formula & symmetry & theory & remark & E_ads(H) from HSE06 [eV] & E_ads(N) from HSE06 [eV] & HSE06 adsorption energy difference ΔE_H* − ΔE_N* [eV] \\
\hline
Hf16C5N3(10-14) surface & R-3m & the study of adsorption in HSE06 (starting from r²SCAN's structures) & on one of two sides that nearly tie & -0.83 & -3.85 & 3.02 \\